LDA run on 4L WSe2 (AbA/BcB/CaC/AbA), stacking read from the bottom up, capitals denote anions, doped in a symmetric double-gate geometry, carrier temperature 300 K, ions clamped, steps taken as upper minus lower vacuum after extrapolating each to halfway between the outermost atomic planes (remark: the same calculation in r2SCAN+rVV10 missed its lab check) finished: ΔV at n_e = 3×10¹³ cm⁻² = -60.8 mV
r²SCAN+rVV10 run on a 3-layer stack of WS2 in AbA BcB CaC stacking, sites lettered from the bottom, anions in capitals, doped by two symmetric gates, carriers at 300 K, atoms held fixed, steps are vacuum above minus below, each extrapolated to the plane midway between the outermost atoms (remark: this method missed its lab check) finished: ΔV at n_e = 3×10¹³ cm⁻² = -18.4 mV
LDA run on H-type WSe2/MoSe2 heterobilayer with AbA/BaB stacking (bottom/top), sites lettered from the bottom, anions in capitals, strained to a common lattice, doped by two symmetric gates, carriers at 300 K, atoms held fixed, steps are vacuum above minus below, each extrapolated to the plane midway between the outermost atoms (remark: the same calculation in r2SCAN+rVV10 missed its lab check) finished: ΔV at n_e = 3×10¹³ cm⁻² = -105.2 mV
rev-vdW-DF2 with spin-orbit coupling run on a 4-layer stack of H-MoTe2 in AbA BcB AbA BcB stacking, sites lettered from the bottom, anions in capitals, doped by two symmetric gates, carriers at 300 K, atoms held fixed, steps are vacuum above minus below, each extrapolated to the plane midway between the outermost atoms (remark: the same calculation in r2SCAN+rVV10 missed its lab check) finished: ΔV at n_e = 3×10¹³ cm⁻² = -38.9 mV